Computed values

Calculations on Ho-substituted polar orthorhombic Hf₀.₅Zr₀.₅O₂ with Ho on 18.8% of cation sites and 4.69% of the O sites vacant to compensate it (σ = 0, Hf₁₃Zr₁₃Ho₆O₆₁ SQS (one configuration), monodomain, direction 1 = longest axis, direction 3 = +P defined from the fluorite structure) with DFT (LDA) (remark: not checked against measurements; the polar phase is strongly distorted; a more distorted form of the stress-free polar phase is lower) yield a d31 of 15.0 pm/V, a d32 of -2.4 pm/V, a d15 of 9.5 pm/V and a d24 of 16.0 pm/V. Calculations on polar o-phase ZrO₂ (Pca2_1) doped with Mg on 3.12% of cation sites, with 1.56% of the O sites vacant for charge compensation and a further 3.12% vacant uncompensated (σ = 0, Zr₃₁MgO₆₁ SQS (one configuration), monodomain, direction 1 = longest axis, direction 3 = +P defined from the fluorite structure) with hybrid DFT (HSE06) (remark: not checked against measurements) yield a d31 of -1.3 pm/V, a d32 of -2.0 pm/V, a d15 of 0.4 pm/V and a d24 of 13.1 pm/V.